With r²SCAN+rVV10, we obtain for Br substituting for O (site 1 of 3) in SiO2 (C2/c) (2.78% Br) a M_tot per cell of 1 μB and a largest on-site spin moment of 0.139 μB.
With r²SCAN+D4, we obtain for a Vac_Se^× center in copper(II) selenate (C2/c) (calculated in a cell of 36 atoms) a M_tot per cell of 4 μB and a largest on-site spin moment of 0.694 μB.
With PBEsol, we obtain for a Bi_Se center in a sheet of MgPSe3 (1 in every 24 substituted) a M_tot per cell of 1 μB and a largest on-site spin moment of 0.229 μB.
With r2SCAN, we obtain for a Cd_Al center (site 6 of 6) in aluminium oxide (Pm) (1 in every 12 substituted) a M_tot per cell of 1 μB and a largest on-site spin moment of 0.281 μB.
With EV93, we obtain for a Vac_O^× center (next to 1 Ti and 1 Zr) in Ba2ZrTiO6 (P4mm) (calculated in a cell of 30 atoms) (remark: doubtful: the moment doesn't fit the electron count, so bands are partly filled on this k-mesh) a M_tot per cell of 0.753 μB and a largest on-site spin moment of 0.092 μB.
With r²SCAN+rVV10, we obtain for Pb substituting for In in Ni3In (P63/mmc) (1 in 6) (remark: doubtful) a M_tot per cell of 3.81 μB.
Calculations on a vanadium-for-aluminum substitution in zinc-blende aluminum antimonide (1 in every 16 substituted) with LDA yield a M_tot per cell of 2 μB and a largest on-site spin moment of 1.906 μB.
Calculations on a Bi_Cr center in 2H-chromium disulfide (1 in every 8 substituted) with TASK (remark: doubtful: the moment doesn't fit the electron count, so bands are partly filled on this k-mesh) yield a M_tot per cell of 14.16 μB and a largest on-site spin moment of 2.842 μB.
Calculations on a Vac_Rb^× center in Rb2SeCl6 (Fm-3m) (calculated in a cell of 36 atoms) with r2SCAN yield a M_tot per cell of 1 μB and a largest on-site spin moment of 0.038 μB.
Calculations on a Fe_B center in chalcopyrite CuBSe2 (1 in every 10 substituted) with r2SCAN yield a M_tot per cell of 5 μB and a largest on-site spin moment of 3.501 μB.
With HSE06, we obtain for a Hf_V center in tetragonal zircon bismuth orthovanadate (I4_1/amd) (doped with 25% hafnium) (remark: doubtful) a M_tot per cell of 0.250 μB and a largest on-site spin moment of 0.030 μB.
Calculations on a Ga_Sn center in Mg2Sn2GeO8 (C2/m) (1 in every 4 substituted) with AM05 yield a M_tot per cell of 0.999 μB and a largest on-site spin moment of 0.391 μB.
With r2SCAN, we obtain for a N_O center in CrGaB2O6 (R-3) (1 in every 24 substituted) a M_tot per cell of 11 μB and a largest on-site spin moment of 2.877 μB.
With PBEsol, we obtain for Mo substituting for Pd in B2 PdCu (Pm-3m) (1 in 16) (remark: doubtful) a M_tot per cell of 0.374 μB and a largest on-site spin moment of 0.170 μB.
Calculations on an Au_Pb center in SrPbHf2O6 (Amm2) (1 in every 4 substituted) with HLE16 yield a M_tot per cell of 1 μB and a largest on-site spin moment of 0.370 μB.
With HISS, we obtain for a Cl_Se center in VSnS3Se (Ima2) (doped with 16.7% chlorine) a M_tot per cell of 7.004 μB and a largest on-site spin moment of 1.811 μB.
With mBJ, we obtain for a Sc_Mg center in wolframite-type magnesium molybdate (1 in every 4 substituted) a M_tot per cell of 1 μB and a largest on-site spin moment of 0.605 μB.
Calculations on a Vac_Cd^× center in LiCd2GaS4 (I-42m) (calculated in a cell of 32 atoms) with PBEsol (remark: doubtful: the moment doesn't fit the electron count, so bands are partly filled on this k-mesh) yield a M_tot per cell of 1.829 μB and a largest on-site spin moment of 0.208 μB.
With r2SCAN, we obtain for a Hf_Cu center in chalcopyrite copper gallium selenide (1 in every 8 substituted) (remark: doubtful: the moment doesn't fit the electron count, so bands are partly filled on this k-mesh) a M_tot per cell of 1.645 μB and a largest on-site spin moment of 0.522 μB.
With r²SCAN+D4, we obtain for an Ag_Zn center (site 3 of 4) in BeZn4S3Te2 (R3m) (doped with 6.25% silver) (remark: doubtful: the moment doesn't fit the electron count, so bands are partly filled on this k-mesh) a M_tot per cell of 0.556 μB and a largest on-site spin moment of 0.087 μB.
With TASK, we obtain for a Cl_O center in potassium sulphite (P-3m1) (1 in every 18 substituted) a M_tot per cell of 1 μB and a largest on-site spin moment of 0.358 μB.
With r²SCAN+D3(BJ)-ATM, we obtain for a Li_i^× center in Na2PdO3 (C2/m) (calculated in a cell of 36 atoms) a M_tot per cell of 1 μB and a largest on-site spin moment of 0.568 μB.
With r²SCAN+rVV10, we obtain for Ru substituting for Li in Li2O (Fm-3m) (1 in 32) a M_tot per cell of 3 μB and a largest on-site spin moment of 2.164 μB.
With r2SCAN, we obtain for a Vac_K^× center (site 2 of 3) in K3AlO3 (C2/m) (calculated in a cell of 28 atoms) a M_tot per cell of 1 μB and a largest on-site spin moment of 0.175 μB.